bare W(110) versus amorphous SiO2 with 4.1 OH per nm², initial uptake of bis(cyclopentadienyl)dimethylhafnium after the inhibitor bis(dimethylamino)dimethylsilane (100 Pa; a layer with a one-molecule gap in each cell wherever it stays), precursor at 10 Pa by transition-state theory on r²SCAN+rVV10 (no better than guessing on published processes) (remark: this method missed its lab check on sticking probabilities; first steps on ideal surfaces, not a film's selectivity; one patch of a glass that a learned potential made; the limits are for a further step that takes 1 s or no time; the slab has a lower form; this approach missed its lab check on selectivity; uptake on SiO2 is rough; uptake on W(110) is rough) → lower limit of the common logarithm of the W(110)-to-SiO2 uptake-rate ratio at 250 °C 1.4, lower limit of the common logarithm of the W(110)-to-SiO2 uptake-rate ratio at 350 °C -1.2, maximum log10 ratio of uptake rates, W(110) over SiO2, at 250 °C (upper bound) 6.1, maximum log10 ratio of uptake rates, W(110) over SiO2, at 350 °C (upper bound) 6.0